Computed values

| Crystal | Theory | Remark | kex per path, adatom ↔ surface atom (T = 25 °C) [s⁻¹] | kex per path, adatom ↔ surface atom (T = 100 °C) [s⁻¹] | kex per path, adatom ↔ surface atom (T = 250 °C) [s⁻¹] | kex per path, adatom ↔ surface atom (T = 400 °C) [s⁻¹] |
|---|---|---|---|---|---|---|
| Cu adatom on Au(100) | transition-state theory on RPBE with r2SCAN+rVV10's prefactor | the same calculation in r2SCAN+rVV10 missed its lab check on barriers; the prefactor is assumed, and may be tenfold off | 2.5e+09 | 1.1e+10 | 6.2e+10 | 1.6e+11 |